DFT results

crystal  symmetry  case  theory  result
Pu  Fddd  +3.6% biaxial strain in the (010) plane, other dimensions held  GGA-PBEsol  D(E) averaged from about 0.2 eV below to about 0.2 eV above EF 2.239 states/eV per atom; average Fermi velocity 2.369 10⁵ m/s; strain-induced change in total energy 76.59 meV/atom; mean in-plane stress (negative in compression) 18.30 GPa
ZrTiTa₂N₄  Pmm2, #25  (001)-plane biaxial strain: +2%, cell clamped out of plane  GGA-PBEsol  D(E) averaged from about 0.2 eV below to about 0.2 eV above EF 0.366 states/eV per atom; strain-induced change in total energy 18.85 meV/atom; mean in-plane stress (negative in compression) 13.99 GPa
MgIrRuCoC  Pmmm, #47  -  r²SCAN+rVV10  D(E) averaged from about 0.2 eV below to about 0.2 eV above EF 0.532 states/eV per atom
Ti2V2SiGe  I4mm  on the lattice of Hf2V2SiGe  GGA-PBEsol  D(E) averaged from about 0.2 eV below to about 0.2 eV above EF 0.631 states/eV per atom
Y₅LiIn₄  P4/mmm, #123  +2.4% strain along the [100] axis, no transverse cell relaxation  GGA-PBEsol  D(E) averaged from about 0.2 eV below to about 0.2 eV above EF 0.700 states/eV per atom; strain-induced change in total energy 2.692 meV/atom; uniaxial normal stress (compression negative) 1.663 GPa
monoclinic NbTe2  C2/m  +0.75% uniaxial strain along [010]  SCAN  D(E) averaged from about 0.2 eV below to about 0.2 eV above EF 0.409 states/eV per atom
FeNiAs  P6̄2m, #189  two-up, one-down spin sequence  TM  D(E) averaged from about 0.2 eV below to about 0.2 eV above EF 0.668 states/eV per atom; spin polarization ratio near the Fermi energy -0.82 %; largest atomic spin magnetic moment 2.203 μ_B
Ti₂Ru₇  Fmmm, #69  -  HSE  D(E) averaged from about 0.2 eV below to about 0.2 eV above EF 0.896 states/eV per atom
Mo₃NP  Cmcm, #63  lattice fixed to that of Cr₃NP  BLYP  D(E) averaged from about 0.2 eV below to about 0.2 eV above EF 0.534 states/eV per atom
HfZr2C2  P3m1  -  HSE  D(E) averaged from about 0.2 eV below to about 0.2 eV above EF 0.173 states/eV per atom
La₂Au₃Al₄Ge  P4̄m2, #115  -  HSE12+SOC  D(E) averaged from about 0.2 eV below to about 0.2 eV above EF 0.290 states/eV per atom
TiGaBr₆  R3̄, #148  -  MVS  D(E) averaged from about 0.2 eV below to about 0.2 eV above EF 0.360 states/eV per atom
TiCu3  Fm-3m  -  AM05  D(E) averaged from about 0.2 eV below to about 0.2 eV above EF 0.755 states/eV per atom; average Fermi velocity 3.256 10⁵ m/s
RhAlCu₂  Pmm2, #25  -  vdW-DF3-opt1  D(E) averaged from about 0.2 eV below to about 0.2 eV above EF 0.409 states/eV per atom
In₄C₃  R3̄m, #166  -  vdW-DF-C09  D(E) averaged from about 0.2 eV below to about 0.2 eV above EF 0.055 states/eV per atom
Cd₃SnSeTe₃  R3m, #160  lattice fixed to that of Mg₃SnSeTe₃  DFT-LDA  D(E) averaged from about 0.2 eV below to about 0.2 eV above EF 0.180 states/eV per atom